At the r2SCAN level, Ba3 Ca1 O9 Pt2 in P-3m1 shows an absolute value of the spin moment μS at the Pt site (SOC included) of 0.00 Bohr magnetons, an absolute value of the spin moment μS at the O site (SOC included) of 0.00 Bohr magnetons and a net spin moment with SOC of 0.00 μB per formula unit.